{"compound": "Ti₂Nb₂C₃", "space_group": "C2/m", "method": "r2SCAN", "Wulff shape elongation": 1.07, "degree of flatness of the equilibrium particle shape": 1.048, "dominant facet family's share of the equilibrium crystal shape (ECS) area [%]": 63, "mean surface energy of the equilibrium morphology [J/m²]": 2.13, "formation energy E_f of 5 nm NPs [eV/atom]": -0.584, "sphericity of the equilibrium crystal shape": 0.83}
{"compound": "MgHgSi₂P₄", "space_group": "I4̄", "system": "nitrogen interstitial", "method": "the study of a defect in HSE06 (with r2SCAN's lattice and size correction)", "depth of the defect donor level from the conduction band edge (HSE06 hybrid functional) [eV]": 1.53, "acceptor transition level of the defect above the valence band maximum (HSE06) [eV]": 1.15, "deepest defect transition level measured from the nearer of the VBM and CBM (HSE06) [eV]": 1.05}
{"compound": "Zn₄InGaO₇", "space_group": "P6₃/mmc", "method": "HSE06", "calculated electronic band gap [eV]": 2.79, "measured": "Zn4InGaO7 (amorphous): optical gap = 2.85 eV (298 K, nominal target composition, film Zn content differs, Tauc plot)"}
{"compound": "Tb₂PdO₄", "space_group": "Cmce", "method": "the study of doping limits (r2SCAN, against HSE06's band edges)", "depth of the n-type pinning level below the bottom of the conduction band [eV]": -0.27, "VBM-referenced Fermi energy at the hole-doping limit [eV]": 0.40}
{"compound": "La2MgMnO6", "space_group": "R-3", "method": "r2SCAN+U", "magnetization M [μB/atom]": 0.00}
{"compound": "NaInCl₄", "space_group": "C2/m", "method": "r2SCAN+rVV10", "magnetization M [μB/atom]": 0.00}
{"compound": "ZrGaGe", "space_group": "I41/amd", "system": "(001) surface", "method": "r2SCAN", "surface energy γ [J/m²]": 1.10}
{"compound": "Ge2SeS", "space_group": "P21/m", "method": "r2SCAN+rVV10", "shear modulus G [GPa]": 22, "Young modulus [GPa]": 52}
{"compound": "FeTi4S8", "space_group": "C2/m", "method": "r2SCAN", "K_0 [GPa]": 60}
{"compound": "BaIn₂Se₄", "space_group": "Fddd", "system": "vanadium replacing indium", "method": "the study of a defect (r2SCAN+rVV10, against HSE06's band edges)", "ΔH_f of the defect at E_F = E_VBM + E_g/2 in its most favorable growth limit [eV]": 0.63}
{"compound": "CaRhH₂", "space_group": "P4/mmm", "method": "r2SCAN", "magnetization M [μB/atom]": 0.00}
{"compound": "Ac2InTe", "space_group": "P4/mmm", "system": "(114) surface", "method": "r2SCAN", "vacuum work function [eV]": 2.98}